Computed values

## a-HfO2 with an OH site density of 6.7 sites/nm², reaction O-H* + HfCl4 → O-HfCl3* + HCl at a full inhibitor layer of methanethiol (bound by MeSH + OH* → CH3S* + H2O; 3.3 per nm²), less one molecule per cell,, 1.19 nm² cell, gas at 10 Pa
transition-state theory on rev-vdW-DF2//r²SCAN+rVV10 results
remark: not checked against measurements; from a constrained structure, not a true saddle; one patch of a glass that a learned potential made; with estimated vibrations
log10 of the net rate per site in s⁻¹ at 150 °C, for this reaction in the absence of competing ones: 1.7
log10 of the net rate per site in s⁻¹ at 250 °C, for this reaction in the absence of competing ones: 2.2
log10 of the net rate per site in s⁻¹ at 350 °C, for this reaction in the absence of competing ones: 1.7

## non-crystalline Si3N4 with areal densities of 4.3 F and 4.3 NH per square nanometre, reaction Mo(PhEt)2 → Mo(PhEt)* + PhEt (Mo(PhEt)2 = bis(ethylbenzene)molybdenum), 1.16 nm² cell, gas at 10 Pa
transition-state theory on optB88-vdW//r²SCAN+rVV10 results
remark: r2SCAN+rVV10 missed its lab check on sticking probabilities; a lower path may exist; a structure isn't fully relaxed; an upper limit; crowded by its periodic images; from a constrained structure, not a true saddle; its edge-sharing tetrahedra may be unusually reactive; one patch of a glass that a learned potential made; the slab has a lower form; with estimated vibrations
log10 of the net rate per site in s⁻¹ at 150 °C, for this reaction in the absence of competing ones: -14.0
log10 of the net rate per site in s⁻¹ at 250 °C, for this reaction in the absence of competing ones: -11.8
log10 of the net rate per site in s⁻¹ at 350 °C, for this reaction in the absence of competing ones: -10.4
log10 of the net rate per site in s⁻¹ at 450 °C, for this reaction in the absence of competing ones: -9.3

## amorphous InGaZnO4 with 6.9 OH per nm², reaction HfCp(NMe2)3 → Hf(C5H5)(NMe2)2* + NMe2* (with further changes of bonds; HfCp(NMe2)3 = (cyclopentadienyl)tris(dimethylamido)hafnium), 1.16 nm² cell, gas at 10 Pa
transition-state theory on optB88-vdW//r²SCAN+rVV10 results
remark: r2SCAN+rVV10 missed its lab check on sticking probabilities; a lower path may exist; crowded by its periodic images; one patch of a glass that a learned potential made; other bonds change too; the product can fall back, so it assumes a further step that takes 1 s; the slab has a lower form; with estimated vibrations
log10 of the net rate per site in s⁻¹ at 150 °C, for this reaction in the absence of competing ones: -9.8
log10 of the net rate per site in s⁻¹ at 250 °C, for this reaction in the absence of competing ones: -7.8
log10 of the net rate per site in s⁻¹ at 350 °C, for this reaction in the absence of competing ones: -6.6
log10 of the net rate per site in s⁻¹ at 450 °C, for this reaction in the absence of competing ones: -7.3

## clean W(110) surface, reaction MoO2(acac)2 → C10H13MoO6* + H* (by C-H scission; MoO2(acac)2 = bis(acetylacetonato)dioxomolybdenum) at a full inhibitor layer of acetic acid (bound by AcOH → C2H3O2* + ½ H2; 7.4 per nm²), less one molecule per cell,, 1.48 nm² cell, gas at 10 Pa
transition-state theory on rev-vdW-DF2//r²SCAN+rVV10 results
remark: not checked against measurements; a product has no bond to the surface, and might desorb; assumes that the H is carried off; with estimated vibrations
log10 of the net rate per site in s⁻¹ at 150 °C, for this reaction in the absence of competing ones: -17.0
log10 of the net rate per site in s⁻¹ at 250 °C, for this reaction in the absence of competing ones: -15.0
log10 of the net rate per site in s⁻¹ at 350 °C, for this reaction in the absence of competing ones: -13.5

## wurtzite CoO(0001) with 5.7 bridging OH per nm² (a model of cobalt's native oxide), reaction O-H* + Mo(NtBu)2(NMe2)2 → O-Mo(NtBu)(NHtBu)(NMe2)2* (Mo(NtBu)2(NMe2)2 = bis(tert-butylimido)bis(dimethylamido)molybdenum), 1.40 nm² cell, gas at 10 Pa
transition-state theory on rev-vdW-DF2//r²SCAN+rVV10 results
remark: this method missed its lab check on sticking probabilities; the product can fall back, so it assumes a further step that takes 1 s; this method nearly closes the oxide's gap; with estimated vibrations
log10 of the net rate per site in s⁻¹ at 150 °C, for this reaction in the absence of competing ones: 1.9
log10 of the net rate per site in s⁻¹ at 250 °C, for this reaction in the absence of competing ones: -2.2
log10 of the net rate per site in s⁻¹ at 350 °C, for this reaction in the absence of competing ones: -5.0
log10 of the net rate per site in s⁻¹ at 450 °C, for this reaction in the absence of competing ones: -7.0

## methylated amorphous SiO2 with 2.8 Si-CH3/nm² and 1.4 OH/nm² (model of SiOCH), reaction [C9H17N2]* + Ru(tmm)(CO)3 → [C9H17N2]Ru(tmm)(CO)2* + CO (Ru(tmm)(CO)3 = tricarbonyl(trimethylenemethane)ruthenium) at a full inhibitor layer of 1,3-diisopropylimidazol-2-ylidene (bound by IiPr + H* → C9H17N2*; 0.7 per nm²), 1.45 nm² cell, gas at 10 Pa
transition-state theory on rev-vdW-DF2//r²SCAN+rVV10 results
remark: not checked against measurements; a higher saddle may lie on the way; a product has no bond to the surface, and might desorb; an upper limit; assumes that the by-product leaves freely; from a constrained structure, not a true saddle; one patch of a glass that a learned potential made; the final products' energy is unknown; the slab may have a lower form; with estimated vibrations
log10 of the net rate per site in s⁻¹ at 150 °C, for this reaction in the absence of competing ones: -25.5
log10 of the net rate per site in s⁻¹ at 250 °C, for this reaction in the absence of competing ones: -20.8
log10 of the net rate per site in s⁻¹ at 350 °C, for this reaction in the absence of competing ones: -17.5

## bare Ru(0001), reaction [C2H5O]* + RuCp2 → C5H5* + [C2H5O]Ru(C5H5) (RuCp2 = bis(cyclopentadienyl)ruthenium) at a full inhibitor layer of ethanol (bound by EtOH → C2H5O* + ½ H2; 5.7 per nm²), less one molecule per cell,, 1.57 nm² cell, gas at 10 Pa
transition-state theory on optB88-vdW//r²SCAN+rVV10 results
remark: not checked against measurements; a lower path may exist; an inhibitor lifts off the surface, over an unknown barrier; from a constrained structure, not a true saddle; the separated products may be too high; with estimated vibrations
log10 of the net rate per site in s⁻¹ at 150 °C, for this reaction in the absence of competing ones: -14.7
log10 of the net rate per site in s⁻¹ at 250 °C, for this reaction in the absence of competing ones: -12.0

## monoclinic ZrO2(-111), hydroxylated (4.5 bridging OH per nm²), reaction O-H* + Zr(NMe2)4 → O-Zr(NMe2)3* + HNMe2 (Zr(NMe2)4 = tetrakis(dimethylamido)zirconium) at a full inhibitor layer of aniline (bound by aniline + OH* → C6H6N* + H2O; 2.3 per nm²), less one molecule per cell,, 1.33 nm² cell, gas at 10 Pa
transition-state theory on ωB97M-V//r²SCAN+rVV10 results
remark: not checked against measurements; other bonds change too; with estimated vibrations
log10 of the net rate per site in s⁻¹ at 150 °C, for this reaction in the absence of competing ones: 4.2
log10 of the net rate per site in s⁻¹ at 250 °C, for this reaction in the absence of competing ones: 4.1
log10 of the net rate per site in s⁻¹ at 350 °C, for this reaction in the absence of competing ones: 4.1